DFT results

* α-cristobalite SiO2(101) with 4.9 single silanols per nm², loss peak (mostly the O-H stretch of weakly hydrogen-bonded OH bonded to Si; the lower in wavenumber of 2 such) in the infrared difference spectrum (after less before, reacting groups only, field normal to the surface, 20 cm-1 line width) of the step O-H* + Ir(EtCp)(cod) → O-Ir(cod)* + EtCpH (cod = 1,5-cyclooctadiene), 1.6 nm² cell: r²SCAN+rVV10 (remark: such values missed their lab check in r2SCAN+rVV10; the product may have lower forms) harmonic frequency 3697 1/cm
* amorphous InGaZnO4 surface carrying 6.9 × 10¹⁴ OH/cm², band of the skeletal bend at Al bonded to four O (mixed with the Ga-O stretch of O bonded to Al, Ga and Zn; the higher in wavenumber of 2 such; one mode per cell) at the reacting site after the step O-AlMe(OiPr)* + H2O → O-Al(OH)(OiPr)* + CH4 (earlier: AlMe2(OiPr) monomer binds at O-H and loses Me as CH4), simulation cell of 1.2 nm²: PBEsol (remark: such values missed their lab check in r2SCAN+rVV10; one small patch, and a learned potential made the glass; the product may have lower forms; less sure, as it couples to atoms that were held) harmonic frequency 514 1/cm
* amorphous Al2O3 surface carrying 7.2 × 10¹⁴ OH/cm², band of the O-H stretch of OH bonded to two Al (the lower in wavenumber of 2 such; one mode per cell), simulation cell of 1.1 nm²: rev-vdW-DF2 (remark: such values missed their lab check in r2SCAN+rVV10; one small patch, and a learned potential made the glass) harmonic frequency 3591 1/cm
* Ir(111) (clean), band of the Ta-Cl stretch of Cl bonded to Ta (one mode per cell) at the reacting site after the step TaCl5 → TaCl4* + Cl*, simulation cell of 1.0 nm²: r²SCAN+rVV10 (remark: such values missed their lab check in r2SCAN+rVV10; the product may have lower forms) harmonic frequency 376 1/cm
* wurtzite gallium(III) nitride (P63mc), substitutional sodium on the gallium site, charge 0, Cs but nearly C3v symmetry, local vibrational mode: the 2nd highest of 4, mainly a stretch of N-Na, in a phonon gap: r2SCAN (remark: its lab check passed, but had no case like this; a nearby empty level may soften the modes too much) harmonic vibrational frequency 492 1/cm, harmonic frequency ω with nitrogen-15 substituted for one nitrogen-14 atom at a distance of 2.21 Å from the defect's sodium 481 1/cm
* CuAu-I ordered InGaAs2 (P-4m2), Sn on In's site next to interstitial H, In and Ga in alternate (001) planes (the real alloy is mostly random), charge 0, Cs symmetry, local vibrational mode: the highest of 3, mainly a stretch of Sn-H: RPBE at r²SCAN's lattice harmonic frequency calculated in the 64-atom host supercell with one k-point 1402 1/cm
* amorphous Si3N4 with 4.3 NH2 and 4.3 NH per nm², band of the N-H stretch of weakly hydrogen-bonded NH bonded to Hf and two Si (one mode per cell) at the reacting site after the step N-H* + Hf(NMe2)4 → N-Hf(NMe2)3* + HNMe2, 1.2 nm² cell: r²SCAN+rVV10 (remark: such values missed their lab check in r2SCAN+rVV10; one small patch, and a learned potential made the glass; the product may have lower forms) harmonic frequency 3303 1/cm, ν̃_harm with H replaced by ²H 2412 1/cm
* hydroxylated m-HfO2(-111) (2.3 terminal OH and 2.3 μ-OH per nm²), band of the Mo-Cl stretch of Cl bonded to Mo (mixed with the Hf-O stretch of O bonded to Hf and Mo; one mode per cell) at the reacting site before the step O-H* + O-MoO2Cl* → (O)2MoO2* + HCl (earlier: MoO2Cl2 binds at O-H and loses Cl as HCl), simulation cell of 1.3 nm²: rev-vdW-DF2 (remark: such values missed their lab check in r2SCAN+rVV10; other bonds also changed, which the equation doesn't show) harmonic frequency 396 1/cm
* diamond-cubic germanium (Fd-3m), substitutional silicon dopant adjacent to a substitutional indium dopant, at the measured lattice, charge -1, C3v symmetry, local vibrational mode: the 2nd highest of 2, mainly a stretch of In-Si: RPBE harmonic frequency calculated in the 64-atom host supercell with one k-point 363 1/cm
* Mo(110) (clean), band of the antisymmetric C-H stretch of CH3 bonded to C (6 modes per cell) at the reacting site after the step SiH3(NiPr2) → SiH3* + NiPr2*, simulation cell of 1.1 nm²: rev-vdW-DF2 (remark: such values missed their lab check in r2SCAN+rVV10; the product may have lower forms) intensity-weighted centroid of the harmonic frequencies 3026 1/cm
* cubic zinc telluride, substitutional phosphorus on the tellurium site adjacent to substitutional aluminum on the zinc site, charge 0, C3v symmetry, local vibrational mode: the 3rd highest of 6 found about its light atoms, 2-fold degenerate: r2SCAN (remark: the defect has a further local mode, which wasn't calculated; further local modes may be missing) harmonic vibrational frequency 275 1/cm, harmonic frequency calculated in the 64-atom host supercell with one k-point 276 1/cm
* zircon (ZrSiO4), hydrogen interstitial adjacent to substitutional yttrium on the zirconium site, charge 0, C1 symmetry, local vibrational mode: the highest of 4, mainly a stretch of O-H: HSE06 at r²SCAN's lattice (remark: the structure may be metastable in r2SCAN; rough, as the stretch pulls hard on its neighbours) harmonic vibrational frequency 3320 1/cm
* bare silicon (001) surface with a 2×1 reconstruction, band of the wag of SnH2 bonded to Ge (one mode per cell) at the reacting site after the step SnH4(g) → SnH3* + H* (at neighbouring atoms of two dimers in one row (bare Si and bare Ge)), simulation cell of 2.4 nm²: r²SCAN+rVV10 (remark: the product may have lower forms) harmonic frequency 440 1/cm, ν̃_harm with H replaced by ²H 315 1/cm
* hexagonal germania, substitutional silicon on the germanium site adjacent to substitutional silicon on the germanium site, charge 0, C1 symmetry, local vibrational mode: the 3rd highest of 16: RPBE at r²SCAN's lattice (remark: its lab check passed, but had no case like this; may lie within the host's longitudinal optical band) harmonic vibrational frequency 982 1/cm
* hexagonal lanthana, substitutional nitrogen on the oxygen site adjacent to substitutional aluminum on the lanthanum site, charge +2, at a 4-fold site of O, C1 symmetry, local vibrational mode: the highest of 5, mainly a stretch of O-N: RPBE at r²SCAN's lattice (remark: its lab check passed, but had no case like this) harmonic vibrational frequency 1005 1/cm
* 2H-molybdenum disulphide (P63/mmc), substitutional oxygen on the sulfur site adjacent to substitutional fluorine on the sulfur site, 2H polytype, at the measured lattice, charge +1, C3v symmetry, local vibrational mode: the 3rd highest of 3, mostly of atoms other than the defect's O and F, in a phonon gap: r2SCAN (remark: its lab check passed, but had no case like this) harmonic vibrational frequency 258 1/cm, ¹⁸O-labelled mode wavenumber in the harmonic approximation (label replacing the ¹⁶O of the defect) 257 1/cm
* W(110) (clean), band of the antisymmetric deformation of CH3 bonded to Si (2 modes per cell) at the reacting site after the step SiMe3(NMe2) → SiMe3* + NMe2*, simulation cell of 1.1 nm²: r²SCAN+rVV10 (remark: such values missed their lab check in r2SCAN+rVV10; the product may have lower forms) intensity-weighted centroid of the harmonic frequencies 1433 1/cm, ν̃_harm with H replaced by ²H 1036 1/cm